Calculated properties

At the r²SCAN on HSE06 geometries level, the Ti–O complex (Ti_In–O_i) in bixbyite diindium trioxide [Ia-3] (charge +2, spin 1/2, on the In site with 6 O at a mean 2.19 Å, about C1 symmetry, nucleus: In with 6 O at 2.13 to 2.24 Å, 4.94 Å from the atom with the most spin) (remark: the sign means little, as η is near 1) shows an indium-115 quadrupole coupling constant eQV_zz/h of 87.9 MHz.

At the HSE level, a Mn-for-Ga substitution in indium gallium zinc oxide [P2/m] (Ga and Zn ordered in rows, charge -1, spin 5/2, about Cs symmetry, nucleus: In with 6 O at 2.17 to 2.23 Å, 3.66 Å from the atom with the most spin) shows an indium-115 quadrupole coupling constant eQV_zz/h of 185 MHz, an electric field gradient asymmetry parameter of 0.27, an atomic spin population (Voronoi partitioning) of 0.002 electrons, a s-orbital spin population in the atom's PAW sphere of 0.001 electrons and a p-orbital spin population in the atom's PAW sphere of 0.001 electrons.